Compound & Symmetry & Functional & Remark & E_mix (ref. HfSe2 and TiSe2, both P21/c) [meV per atom] \\
\hline
ordered Hf0.25Ti0.75Se2 & P1 & B1WC & doubtful: it includes the strain energy of another functional's geometry & 10.54 \\